Simulation summary

Within r2SCAN+rVV10, a surface F atom (bonded to H and Zn; 0.7 Å above the adsorbate-free surface's top heavy atom; one of 2 alike) beside reacted acetic acid (split into C2H3O2 (on Zn) and H (on F)) on fluorinated wurtzite ZnO(0001), with 5.6 bridging F per nm² (coverage 0.92 per nm²) (remark: the slab has an unscreened polarization field; other products may be lower) is found to have a F-H bond distance of 1.15 Å and a F-Zn bond distance of 1.96 Å.